A surface Ru atom (bonded to 9 Ru, and to F of the adsorbate; level with the adsorbate-free surface's top heavy atom; one of 3 alike) beside reacted SF4 (split into F3S (on Ru) and F (on Ru)) on clean (0001) surface of ruthenium (adsorbed at a surface density of 0.99 × 10¹⁴ per cm²) was studied in r²SCAN ΔSCF on r²SCAN+rVV10 geometries (remark: its lab check passed, but had no case like this; other products may be lower), where its core-level Ru 3d5/2 binding energy (from the Fermi level, calibrated to one measured line) equals 279.73 eV, its core-level Ru 3d5/2 binding-energy shift (relative to the substrate's own line) equals -0.27 eV, its initial-state part of the Ru 3d5/2 shift (relative to the substrate's own line) equals -0.19 eV and its final-state (screening) part of the Ru 3d5/2 shift (relative to the substrate's own line) equals -0.08 eV.

A surface Ru atom (bonded to 6 Al and 4 Ru, and to C and Ga of the adsorbate; 0.2 Å above the adsorbate-free surface's top heavy atom; one of 2 alike) beside intact adsorbed GaMe3 on clean RuAl(110) (adsorbed at a surface density of 1.00 × 10¹⁴ per cm²) was studied in r²SCAN ΔSCF on r²SCAN+rVV10 geometries (remark: its lab check passed, but had no case like this; its calibration, in a metal, may not carry over; at best metastable, as a reacted form is lower), where its core-level Ru 3d5/2 binding energy (from the Fermi level, calibrated to one measured line) equals 278.79 eV.

A Ru atom (in C7H9Ru; bonded to 5 C, and to 3 O and Hf of the surface) of the adsorbed product of the step O-H* + Ru(EtCp)(dmpd) → O-Ru(EtCp)* + Hdmpd (dmpd = 2,4-dimethylpentadienyl) on hydroxylated monoclinic HfO₂(1̄11) surface (2.3 terminal OH/nm², 2.3 bridging OH/nm²) (adsorbed at a surface density of 0.76 × 10¹⁴ per cm²) was studied in HSE06 ΔSCF on r²SCAN+rVV10 geometries (remark: its lab check passed, but had no case like this; its calibration, in a metal, may not carry over; the product may have lower forms; less sure for a transition metal in a compound), where its core-level Ru 3d5/2 binding energy (from the vacuum level of the adsorbate-free surface, calibrated to one measured line) equals 285.92 eV.